Sc4Ta2O11 (#2) by SevenNet-l3i5 (machine-learned potential) -> shear modulus (Hill average) 65.52 GPa, Young's modulus (Hill average) 173.8 GPa, Poisson's ratio (Hill average) 0.326, longitudinal speed of sound in a polycrystal 6.434 km/s, transverse speed of sound in a polycrystal 3.267 km/s, elastic Debye temperature 484.1 K
FeNi9Zn2 (#123) by PET-OMat-S (machine-learned potential) -> shear modulus (Hill average) 79.76 GPa, Young's modulus (Hill average) 207.9 GPa, elastic constant C11 237.7 GPa, elastic constant C12 144.3 GPa, elastic constant C13 147.6 GPa, elastic constant C33 233.7 GPa
Fe3MnSi4 (#146) by PET-OMat-S (machine-learned potential) -> shear modulus (Hill average) 138.8 GPa, Young's modulus (Hill average) 342.1 GPa, elastic constant C11 412.1 GPa, elastic constant C12 122.3 GPa, elastic constant C13 111.3 GPa, elastic constant C33 401.0 GPa
MoIr7 (#187) by PET-OMat-S (machine-learned potential) -> shear modulus (Hill average) 153.9 GPa, Young's modulus (Hill average) 399.3 GPa, elastic constant C11 564.4 GPa, elastic constant C12 205.1 GPa, elastic constant C13 199.3 GPa, elastic constant C33 614.5 GPa
Mg3N2 (#194) by LDA -> shear modulus (Hill average) 77.05 GPa, Young's modulus (Hill average) 189.4 GPa, elastic constant C11 218.5 GPa, elastic constant C12 98.01 GPa, elastic constant C13 49.19 GPa
ScCoBC (#6), 100% unlike-species pairs, Pm ordering by MACE-MPA-0 (machine-learned potential) -> shear modulus (Hill average) 87.58 GPa, Young's modulus (Hill average) 221.0 GPa, energy relative to the Pmm2 order -65.63 meV/atom, Poisson's ratio (Hill average) 0.262, longitudinal speed of sound in a polycrystal 7.493 km/s, transverse speed of sound in a polycrystal 4.256 km/s
CsNa2AsO4 (#121) by PET-MAD-S 1.6 (machine-learned potential) -> shear modulus (Hill average) 18.29 GPa, Young's modulus (Hill average) 48.53 GPa, elastic constant C11 86.49 GPa, elastic constant C12 38.21 GPa, elastic constant C13 29.59 GPa, elastic constant C33 61.61 GPa
Sr2ZrSnO6 (#14) by SevenNet-0 (machine-learned potential) -> shear modulus (Hill average) 75.61 GPa, Young's modulus (Hill average) 193.3 GPa, Poisson's ratio (Hill average) 0.278, longitudinal speed of sound in a polycrystal 6.578 km/s, transverse speed of sound in a polycrystal 3.647 km/s, elastic Debye temperature 501.2 K
Hg6S5Te (R3) by PET-OMat-S (machine-learned potential) -> shear modulus (Hill average) 13.60 GPa, Young's modulus (Hill average) 37.02 GPa, elastic constant C11 63.69 GPa, elastic constant C12 39.21 GPa, elastic constant C13 30.35 GPa, elastic constant C33 72.66 GPa
MnFe2Pt2Pd5 (#123) by MACE-MPA-0 (machine-learned potential) -> shear modulus (Hill average) 67.87 GPa, Young's modulus (Hill average) 181.1 GPa, elastic constant C11 298.5 GPa, elastic constant C12 86.36 GPa, elastic constant C13 157.2 GPa, elastic constant C33 241.3 GPa
MnCo3Ni12 (P4/mmm) by PET-OMat-S (machine-learned potential) -> shear modulus (Hill average) 92.82 GPa, Young's modulus (Hill average) 238.7 GPa, elastic constant C11 260.4 GPa, elastic constant C12 148.1 GPa, elastic constant C13 148.3 GPa, elastic constant C33 259.9 GPa
ordered BeSiP1.5As0.5 (#5) by PET-OMAD-S (machine-learned potential) -> shear modulus (Hill average) 59.40 GPa, Young's modulus (Hill average) 145.8 GPa, Poisson's ratio (Hill average) 0.228, longitudinal speed of sound in a polycrystal 7.553 km/s, transverse speed of sound in a polycrystal 4.485 km/s, elastic Debye temperature 574.9 K
Li2TiCl6 (#162) by PET-OMAD-S+D3(BJ) (machine-learned potential) -> shear modulus (Hill average) 13.62 GPa, Young's modulus (Hill average) 33.94 GPa, elastic constant C11 59.05 GPa, elastic constant C12 16.02 GPa, elastic constant C13 5.50 GPa, elastic constant C33 36.83 GPa
Pb2MgSeTe2 (I4/mmm) by PET-OMat-S (machine-learned potential) -> shear modulus (Hill average) 21.00 GPa, Young's modulus (Hill average) 52.05 GPa, elastic constant C11 58.49 GPa, elastic constant C12 33.68 GPa, elastic constant C13 8.45 GPa, elastic constant C33 81.05 GPa
Hf2Co2Zn (#127) by PET-OMat-S (machine-learned potential) -> shear modulus (Hill average) 35.43 GPa, Young's modulus (Hill average) 97.16 GPa, elastic constant C11 167.4 GPa, elastic constant C12 79.02 GPa, elastic constant C13 136.2 GPa, elastic constant C33 173.9 GPa
NaBiS2 (#160) by PET-OMat-S (machine-learned potential) -> shear modulus (Hill average) 14.47 GPa, Young's modulus (Hill average) 38.65 GPa, elastic constant C11 76.95 GPa, elastic constant C12 22.95 GPa, elastic constant C13 19.76 GPa, elastic constant C33 74.23 GPa